When an O atom (neighbours Ga at 1.89 Å (which has 5 O), Zn at 2.08 Å (5 O), In at 2.10 Å (6 O), In at 2.26 Å (6 O)) in amorphous phase of In-Ga-Zn-O with 4:2:3 cation stoichiometry (no defects, quench #4) is calculated with r²SCAN ΔSCF (remark: not checked against measurements; a learned potential made the glass), the O 1s core-level binding energy shift relative to the O average in the defect-free film is -0.43 eV. We ran HSE06 (relaxed in HSE06) on the molecular O2 interstitial defect in low-density a-InGaZnO4 (5.24 g/cc) (at a void-edge site hosting molecular O2 (S = 1) at q = 0, neither O coordinated to a metal, E_F = E_C, O2 gas reference) (remark: a learned potential made the glass; not checked against measurements, and a related check on crystals missed; without dispersion; one site in one model; includes a lasting rearrangement of the glass) and found that its defect formation energy, q = -2 is -0.44 eV. We ran HSE06 (partly with r²SCAN force constants) + T-matrix and Boltzmann transport on Zn substituting for B in cubic boron monoarsenide (F-43m) (-1 charge state, excluding phonon scattering by free carriers) (remark: the same calculation in r2SCAN missed its lab check on dopants that give free carriers) and found that its lattice heat conductivity for 1 × 10¹⁷ defects per cubic centimetre at 300 K is 1590 W m⁻¹ K⁻¹, its κ_L at 300 K with 1 × 10¹⁸ defects/cm³ is 1310 W m⁻¹ K⁻¹, its 300 K lattice thermal conductivity at a defect density of 1E19 cm-3 is 580 W m⁻¹ K⁻¹, its κ_ph (T = 300 K, N_def = 1 × 10²⁰ cm⁻³) is 163 W m⁻¹ K⁻¹ and its κ_L at 300 K with 1 × 10²¹ defects/cm³ is 57.3 W m⁻¹ K⁻¹. When an H at an O vacancy site in amorphous In Ga oxide with In and Ga in the atomic ratio 3:1 (charge -1, H coordinated by 2 In (1.74 Å, 2.32 Å), nearest-neighbour O of H at 2.40 Å) is calculated with r2SCAN meta-GGA (remark: a learned potential made the glass; this method's wavenumbers just missed their lab check), the top harmonic frequency among the H vibrations is 1743 cm^-1 and the Bader net charge on hydrogen is -0.42 e. When wz-GaN with a cation-site In concentration of 33.3% ((0001) film, equibiaxial strain 0%, one SQS realization, cell contents Ga32In16N48) is calculated with r²SCAN+rVV10 (remark: this method missed its lab check), the high-frequency dielectric constant perpendicular to the c axis is 6.14 and the ε_∞ parallel to c is 6.34. We ran DD-PBE0 on substitutional N on the O site in amorphous In-Zn-O (In:Zn = 1:1) (per-site values, averaged) (remark: a learned potential made the glass; not checked against measurements, and a related check on crystals missed; a single hole may be bound too weakly) and found that its effective Hubbard correlation energy U of the defect is -0.01 eV. When the W interstitial in ferroelectric LN is calculated with HSE06 hybrid DFT, the d_min(W–O), q = +4 is 1.95 angstrom, the d_min(W–O), q = +1 is 2.04 angstrom and the d_min(W–O), q = 0 is 2.09 angstrom. When CH4 on GaN(0001) terminated by a 3:1 mix of OH and H2O on the top Ga atoms (undissociated, 0.95 molecules/nm²) is calculated with r²SCAN+rVV10 (remark: not checked against measurements; the slab has an unscreened polarization field; the surface is metastable, as it has a lower form), the adsorption energy (negative if bound) is -0.15 eV. When the bimolecular gas-phase addition step HCl + MoOCl4 → Mo(OH)Cl5 is calculated with transition-state theory with Eckart tunneling on ωB97M-V//ωB97X-D3(BJ) (remark: not checked against measurements; may be far slower at low pressure), the log10 of the per-collision reaction probability at 100 °C in the high-pressure limit is -20.8, the log10 of the per-collision reaction probability at 200 °C in the high-pressure limit is -17.3, the log10 of the per-collision reaction probability at 300 °C in the high-pressure limit is -15.0 and the log10 of the per-collision reaction probability at 400 °C in the high-pressure limit is -13.3. We ran LDA on r²SCAN+rVV10 geometries on a vacuum-separated ZrO2 (-111) slab containing 5 cation layers and constructed from the monoclinic structure (space group P21/c) (NH substituted for O on both faces, 2 per face per 44 Å² cell) (remark: not checked against measurements) and found that its specific surface energy (mean of both faces, relative to the crystal and free NH3 and H2O at 0 K) is 1.95 J/m^2, its energy measured from bulk monoclinic (P21/c) and reservoirs of free NH3 and H2O at 0 K is 540.6 meV per cation and its reaction energy relative to the bare film per O replaced by NH, with NH3 consumed and H2O released (negative if favorable) is 0.911 eV. When Mg substituting for Hf paired with a vacancy on the O sublattice in m-hafnium dioxide (charge -2, on the O site with 4 Hf at 2.14 to 2.25 Å, atom: O with 2 Hf at 1.99 to 2.07 Å and 1 Mg at 2.02 Å, 2.0 Å from the defect) is calculated with r2SCAN meta-GGA (remark: the vacancy's electrons may be shared out unevenly), the ground-state partial charge on oxygen from Bader analysis is -1.32 e and the change in O Bader charge relative to the perfect crystal is -0.03 e. When the gas-phase dissociative electron attachment e⁻ + SiEt(NMe2)3 → SiEt(NMe2)2 + NMe2⁻ is calculated with r²SCAN-D4//ωB97X-D3(BJ) (remark: not checked against measurements), the 0 K thermochemical limit for the reaction is 3.36 eV. When Al- and F-doped o-HfO2 (Pca2₁), Al on 6.25% of cation sites and F on 3.12% of anion sites (σ = 0, Hf30Al2O62F2 SQS (one configuration), monodomain, direction 1 = longest axis, direction 3 = +P defined from the fluorite structure) is calculated with HSE06 hybrid DFT (remark: not checked against measurements), the piezoelectric tensor component d33 is -1.9 pm/V, the piezoelectric tensor component d31 is -7.5 pm/V, the piezoelectric tensor component d32 is -0.8 pm/V, the piezoelectric tensor component d15 is -9.6 pm/V, the piezoelectric tensor component d24 is 6.5 pm/V and the effective piezoelectric coefficient d33,f of a clamped film along c is -3.70 pm/V. When the formation of the loosely bound complex NBr2⁻ and a free H atom by DEA to NHBr2 in the gas phase is calculated with r²SCAN-D4//ωB97X-D3(BJ) (remark: not checked against measurements), the 0 K thermochemical limit for the reaction is 0.86 eV. We ran PBEsol ΔSCF on r²SCAN+rVV10 geometries on a surface Ni atom (bonded to 5 Si, and to C of the adsorbate; 0.2 Å above the adsorbate-free surface's top heavy atom) beside reacted Mo(CO)6 (split into C5MoO5 (on Ni and Si) and CO (on Ni)) on bare NiSi (010) substrate (Pnma axes, b < a, c) (surface coverage 0.89 nm⁻²) (remark: its lab check passed, but had no case like this; the thin slab distorts; the surface is metastable, as it has a lower form; other products may be lower) and found that its Ni 2p3/2 core-level shift with respect to the substrate line is -0.20 eV. When the reaction Hf(MeCp)2Me(OMe) → C14H19HfO* + H* (by C-H scission; Hf(MeCp)2Me(OMe) = methoxo(methyl)bis(methylcyclopentadienyl)hafnium) at a full inhibitor layer of ethanol (bound by EtOH → C2H5O* + ½ H2; 6.7 per nm²) on bare W(110) (1.48 nm² cell) is calculated with r²SCAN+rVV10 (remark: not checked against measurements; a product has no bond to the surface, and might desorb; the inhibitors move aside, over an unknown barrier), the reaction energy with the products still adsorbed, referenced to the separated reactants is 0.64 eV. We ran r²SCAN on r²SCAN+rVV10 geometries on reacted C2H4 (turned into C2H5 (with H from the slab, on Si)) on Si(111):H with a single H on every topmost Si atom (surface coverage 0.87 nm⁻²) (remark: other products may be lower) and found that its adsorption-induced vacuum level shift ΔE_vac (relative to the surface without adsorbate) is -0.20 eV. When gaseous Zn2(C7H12NS2)4 (C7H12NS2 has SMILES CC1CCN(C(=S)[S-])CC1) (from the crystal with space group P-1, 1 formula unit per primitive cell) is calculated with rev-vdW-DF2, the dipole moment magnitude is 0.00 D and the average zinc–sulfur bond length is 2.374 angstrom. When a short-circuited thin-film capacitor of (001)-oriented P4mm PbTiO3 contacted by the SrO planes of two SrRuO3(001) electrodes (25 cation planes thick, ending in TiO2, cubic perovskite SrRuO3 strained to fit the film, abrupt single-domain model, planes counted from the interface that the polarization points away from) is calculated with r²SCAN+rVV10 (remark: not checked against measurements), the local density of states at the Fermi energy in cation plane 19 is 0.00014 per eV per cation, the local density of states at the Fermi energy in cation plane 20 is 0.00025 per eV per cation, the local density of states at the Fermi energy in cation plane 21 is 0.020 per eV per cation, the local density of states at the Fermi energy in cation plane 22 is 0.0016 per eV per cation, the local density of states at the Fermi energy in cation plane 23 is 0.22 per eV per cation and the local density of states at the Fermi energy in cation plane 24 is 0.0034 per eV per cation. We ran PBEsol ΔSCF on r²SCAN+rVV10 geometries on a Ru atom (bonded to 4 O, and to Ru of the surface) of intact adsorbed RuO4 on pristine Ru(0001) (surface coverage 0.99 nm⁻²) (remark: its lab check passed, but had no case like this; partly dissociated, with a bond stretched by over 18%; at best metastable, as a reacted form is lower; less sure for a transition metal in a compound) and found that its Fermi-referenced Ru 3d5/2 XPS binding energy calibrated to a single measured peak is 281.17 eV and its Ru 3d5/2 core-level shift with respect to the substrate line is 1.18 eV. When the reaction AlCl2* + F* + SiCl4(g) → AlCl3* + SiFCl3(g) at a top Al atom (originally bonded to 4 F and 2 O) on AlOF in the amorphous phase (surface: rebuilt, cell area: 1.39 nm²) is calculated with RPBE//r²SCAN+rVV10 (remark: not checked against measurements; a state may be metastable; one site of one small amorphous model), the energy of reaction for ligand uptake is 0.55 eV. We ran DD-r²SCAN on Be substituting for Al paired with a vacancy on the Al sublattice in w-aluminium nitride (spin magnetic moments of 0 and 1 μB in charge states 0 and -1, respectively) (remark: the spin is unsure; may be a broken-symmetry spin state; such values missed their lab check) and found that its E_em^vert (e⁻ capture, initial q = 0) is 3.86 eV, its vertical absorption energy for exciting an electron from the defect at charge -1 to the conduction band is 5.33 eV, its vertical emission energy for radiative capture of a hole by the defect in charge state -1 is 1.32 eV and its vertical absorption energy for exciting a valence band electron to the defect at charge 0 is 2.79 eV. When an In atom (bonded to 6 O; to 5 O without the defect; 3.77 Å from the defect) at interstitial H (charge -1; as H on metal; nearest metals In at 1.8 Å, In at 1.9 Å, Ga at 2.8 Å, In at 3.4 Å and Ga at 3.5 Å) in amorphous phase of In-Ga-Zn-O with 2:1:1 cation stoichiometry is calculated with LAK on r²SCAN geometries (remark: such values missed their lab check, which had only other elements; a learned potential made the glass; usually not the lowest form at this charge), the nuclear quadrupole interaction constant C_Q(¹¹⁵In) is 249 MHz. We ran transition-state theory on HSE06-D3(BJ)//r²SCAN+rVV10 on the reaction N-H* + Ge2H6 → N-GeH2(GeH3)* + H2 on amorphous Si3N4 with 4.3 NH2 and 4.3 NH per nm² (1.16 nm² cell, gas at 10 Pa) (remark: r2SCAN+rVV10 missed its lab check on sticking probabilities; its edge-sharing tetrahedra may be unusually reactive; one patch of a glass that a learned potential made; the slab has a lower form; with estimated vibrations) and found that its log10 k_fwd (k_fwd in s⁻¹, adsorbed reactant) at 250 °C is -4.7. When HNMe2 adsorbed on α-cristobalite SiO2(101) with 4.9 single silanols per nm² (undissociated, 0.61 molecules/nm²) is calculated with r²SCAN+rVV10 (remark: this method missed its lab check), the adsorption energy (negative if bound) is -0.89 eV. We ran ωB97M-V//PBE0-D3(BJ) on gaseous MoF2Cl3 and found that its electronic ground-state spin multiplicity is 2. When a Si dangling bond (backed by three Si) near the interface of HfO2 on Si(001) (0.6 Å into the Si from interface 1, the upper (001) face of Si against HfO2, total charge 0, reaction: Si• + H2O → Si-OH + H) is calculated with r²SCAN+rVV10 (remark: one path at one site in one model; the released atom ends up bonded, not free; an end point may not be fully relaxed; not checked against measurements), the total-energy change from initial to final state is 0.29 eV. When N substituting for O paired with Si substituting for In in cubic indium sesquioxide (charge +1, spin 1/2, on the In site with 6 O at a mean 2.19 Å, about C1 symmetry, nucleus: O with 1 Si at 1.68 Å and 2 In at 2.44 to 2.45 Å, 2.86 Å from the atom with the most spin) is calculated with PBEsol on HSE06 geometries (remark: this charge is never the stable one), the ¹⁷O isotropic hyperfine coupling constant is -3.60 MHz, the ¹⁷O axial hyperfine parameter b with A∥ = a + 2b is -5.55 MHz, the eQV_zz/h at the ¹⁷O nucleus is -4.19 MHz and the atomic spin population (Voronoi partitioning) is 0.033 electrons. When wurtzite ZnO with 4.17% Na and 4.17% Sc on the cation sublattice (zero stress, one Zn44Na2Sc2O48 special quasirandom structure (SQS)) is calculated with DFT (PBEsol) (remark: the same calculation in r2SCAN+rVV10 missed its lab check), the high-frequency dielectric constant perpendicular to the c axis is 4.88 and the ε_∞ parallel to c is 4.97. When an O atom (bonded to C, and to Al of the surface) of intact adsorbed acetone on a-Al2O3 (7.2 OH/nm²) (surface coverage 0.90 nm⁻²) is calculated with r²SCAN ΔSCF on r²SCAN+rVV10 geometries (remark: not checked against measurements; one small patch, and a learned potential made the glass; the surface is metastable, as it has a lower form; less sure, as electrons probably drifted into a level that the hole pulls down), the core-level O 1s binding-energy shift (relative to O bonded to C in gaseous acetone) is 0.83 eV and the final-state (screening) part of the O 1s shift (relative to O bonded to C in gaseous acetone) is -1.20 eV. When a Ga atom (bonded to 4 O and 1 H; to 5 O without the defect; 2.04 Å from the defect) at an O vacancy holding one H (charge +1; as H on metal; the missing O was bonded to 3 Ga; nearest metals Ga at 1.7 Å, Ga at 2.0 Å, Ga at 2.0 Å, Ga at 2.9 Å and Ga at 3.1 Å) in non-crystalline Ga2O3 is calculated with r2SCAN meta-GGA (remark: such values missed their lab check; a learned potential made the glass), the NQCC C_Q for Ga-71 is 5.6 MHz and the quadrupole asymmetry parameter η is 0.41. We ran B2GP-PLYP-D3(BJ)//ωB97X-D3(BJ) on the gas-phase dissociative ionization e⁻ + InHEt → InEt + H⁺ + 2 e⁻ (remark: not checked against measurements) and found that its 0 K thermochemical limit for the reaction is 14.88 eV.